M-type GdTaO4 (C2/c, No. 15), (110) surface plane, thickness t = 9.6 Å
functional: HSEsol
ionisation energy: 6.2 eV

CsNa2TaS4 (cesium sodium tantalum sulfide) (I-42m, No. 121), (100) surface plane, thickness t = 10.8 Å
functional: HSE
⟨d_NN⟩: 2.551 Å
z_max − z_min of the slab's atomic positions: 9.989 Å
minimum distance between any two atoms: 2.251 Å

Ni-Ag-Cu compound NiAgCu2 (R3m, No. 160), (11-20) surface plane, thickness t = 6.6 Å
functional: HSE
total magnetic moment per atom: 0.2 μB/atom

HfZrSSe3 (P-3m1, No. 164), neutral Zr_Hf, vs. pure elements, 48 atoms/cell
functional: r2SCAN+rVV10+SOC
remark: doubtful: it includes the strain energy of another functional's geometry
ΔE_f: -0.1 eV

Ag3Au3O4 (R-3m)
functional: AM05
mean density of states in a window of roughly ±0.4 eV centred on E_F: 0.507 states/eV per atom
energy relative to the composition-weighted average of Ag3O2 and Au3O2 in their R-3m forms: -4.021 meV per atom

Sr2CoGe2O7 (P-421m), neutral O vacancy (next to 2 Ge), 48-atom cell
functional: r²SCAN
net spin magnetisation per cell: 12 Bohr magnetons
maximum local spin moment: 2.536 Bohr magnetons

Ca2Ag5Zn2 (P4/mmm), neutral Zn-on-Ca antisite (12-fold site), 36-atom cell, from the pure elements
functional: GGA-PBEsol
ΔE_f: 0.6 eV

Hf-Nb-Ag compound HfNbAg (P4/nmm, No. 129), (001) surface plane, thickness t = 9.6 Å
functional: PBEsol+DMFT
theoretical VBM–CBM gap: 0.0 eV

ZrCrGe (zirconium chromium germanide) (P31m, No. 157), neutral Vac_Zr, 27-atom host supercell
functional: GGA-PBEsol
mean density of states in a window of roughly ±0.4 eV centred on E_F: 0.722 states/eV per atom
spin polarisation in the vicinity of the Fermi level: -0.57 %
net spin magnetisation per cell: 15.41 Bohr magnetons
maximum local spin moment: 1.913 Bohr magnetons

Ga2SSeTe (Cm), (010) surface, 3.9 Å film
functional: r²SCAN
electron affinity (EA): 3.4 eV

V6RhSi (vanadium rhodium silicide) (Pm-3, No. 200), Ga_Si, on 1 of 4 sublattice sites
functional: GGA-PBEsol
energy of substitution: 0.9 eV

CaNiSi2 (calcium nickel silicide), (11-20)-cut slab, ca. 8 Å thick, in the ordered crystal's own setting, outermost Ca sites occupied by Ba
functional: HSE
work function Φ: 2.8 eV